{"formula": "Ba4Mn3O10", "sg": "Cmce", "xc": "r2SCAN+U", "mean phonon frequency ⟨ω⟩ for Ba atoms [1/cm]": 106, "mean phonon frequency ⟨ω⟩ for Mn atoms [1/cm]": 335, "mean phonon frequency ⟨ω⟩ for O atoms [1/cm]": 402}
{"formula": "DyWB4", "sg": "Pbam", "xc": "r2SCAN meta-GGA", "mean phonon frequency ⟨ω⟩ for Dy atoms [1/cm]": 142, "mean phonon frequency ⟨ω⟩ for W atoms [1/cm]": 185, "mean phonon frequency ⟨ω⟩ for B atoms [1/cm]": 616}
{"formula": "SnN2Se2", "sg": "C2/m", "xc": "r2SCAN+rVV10", "mean phonon frequency ⟨ω⟩ for Sn atoms [1/cm]": 136, "mean phonon frequency ⟨ω⟩ for N atoms [1/cm]": 458, "mean phonon frequency ⟨ω⟩ for Se atoms [1/cm]": 141}
{"formula": "Mg3Ti2O7", "sg": "Cmc2_1", "xc": "r2SCAN meta-GGA", "mean phonon frequency ⟨ω⟩ for Mg atoms [1/cm]": 301, "mean phonon frequency ⟨ω⟩ for Ti atoms [1/cm]": 313, "mean phonon frequency ⟨ω⟩ for O atoms [1/cm]": 441}
{"formula": "tungsten(VI) oxytetrachloride", "sg": "I4", "xc": "r2SCAN+rVV10", "mean phonon frequency ⟨ω⟩ for W atoms [1/cm]": 165, "mean phonon frequency ⟨ω⟩ for O atoms [1/cm]": 501, "mean phonon frequency ⟨ω⟩ for Cl atoms [1/cm]": 195}
{"formula": "CaCuGe2O6", "sg": "P21/c", "xc": "r2SCAN meta-GGA", "mean phonon frequency ⟨ω⟩ for Ca atoms [1/cm]": 196, "mean phonon frequency ⟨ω⟩ for Cu atoms [1/cm]": 205, "mean phonon frequency ⟨ω⟩ for Ge atoms [1/cm]": 291, "mean phonon frequency ⟨ω⟩ for O atoms [1/cm]": 466}
{"formula": "K2Mn(SeO3)2", "sg": "R-3m", "xc": "r2SCAN+U", "mean phonon frequency ⟨ω⟩ for K atoms [1/cm]": 119, "mean phonon frequency ⟨ω⟩ for Mn atoms [1/cm]": 179, "mean phonon frequency ⟨ω⟩ for Se atoms [1/cm]": 256, "mean phonon frequency ⟨ω⟩ for O atoms [1/cm]": 398}
{"formula": "Cu2ZnO4", "sg": "R3m", "xc": "r2SCAN meta-GGA", "mean phonon frequency ⟨ω⟩ for Cu atoms [1/cm]": 238, "mean phonon frequency ⟨ω⟩ for Zn atoms [1/cm]": 194, "mean phonon frequency ⟨ω⟩ for O atoms [1/cm]": 420}
{"formula": "AgIn2SbTe2", "sg": "I-4m2", "xc": "r2SCAN+rVV10", "mean phonon frequency ⟨ω⟩ for Ag atoms [1/cm]": 79, "mean phonon frequency ⟨ω⟩ for In atoms [1/cm]": 113, "mean phonon frequency ⟨ω⟩ for Sb atoms [1/cm]": 123, "mean phonon frequency ⟨ω⟩ for Te atoms [1/cm]": 106}
{"formula": "CuMnIn2Te4", "sg": "I-42m", "xc": "r2SCAN+rVV10", "mean phonon frequency ⟨ω⟩ for Cu atoms [1/cm]": 116, "mean phonon frequency ⟨ω⟩ for Mn atoms [1/cm]": 151, "mean phonon frequency ⟨ω⟩ for In atoms [1/cm]": 103, "mean phonon frequency ⟨ω⟩ for Te atoms [1/cm]": 95}
{"formula": "BaSrMgSbP", "sg": "Cmc2_1", "xc": "r2SCAN+rVV10", "mean phonon frequency ⟨ω⟩ for Ba atoms [1/cm]": 81, "mean phonon frequency ⟨ω⟩ for Sr atoms [1/cm]": 115, "mean phonon frequency ⟨ω⟩ for Mg atoms [1/cm]": 219, "mean phonon frequency ⟨ω⟩ for Sb atoms [1/cm]": 103, "mean phonon frequency ⟨ω⟩ for P atoms [1/cm]": 209}
{"formula": "Sr2SnN2", "sg": "Cmce", "xc": "r2SCAN meta-GGA", "centroid of the phonon DOS [1/cm]": 228, "Debye temperature θD from the average phonon frequency [K]": 438, "maximum phonon gap [1/cm]": 91, "E_ZPE [meV per atom]": 42.5, "cv at 298 K [J/g·K]": 0.341}
{"formula": "LaAuOSe", "sg": "Cmme", "xc": "r2SCAN meta-GGA", "mean phonon frequency ⟨ω⟩ for La atoms [1/cm]": 128, "mean phonon frequency ⟨ω⟩ for Au atoms [1/cm]": 77, "mean phonon frequency ⟨ω⟩ for O atoms [1/cm]": 352, "mean phonon frequency ⟨ω⟩ for Se atoms [1/cm]": 142}
{"formula": "potassium lithium sulfate", "sg": "P6_3", "xc": "r2SCAN meta-GGA", "mean phonon frequency ⟨ω⟩ for K atoms [1/cm]": 117, "mean phonon frequency ⟨ω⟩ for Li atoms [1/cm]": 429, "mean phonon frequency ⟨ω⟩ for S atoms [1/cm]": 685, "mean phonon frequency ⟨ω⟩ for O atoms [1/cm]": 491}
{"formula": "Mg2VO3(PO4)", "sg": "Cm", "xc": "r2SCAN meta-GGA", "mean phonon frequency ⟨ω⟩ for Mg atoms [1/cm]": 290, "mean phonon frequency ⟨ω⟩ for V atoms [1/cm]": 418, "mean phonon frequency ⟨ω⟩ for P atoms [1/cm]": 639, "mean phonon frequency ⟨ω⟩ for O atoms [1/cm]": 490}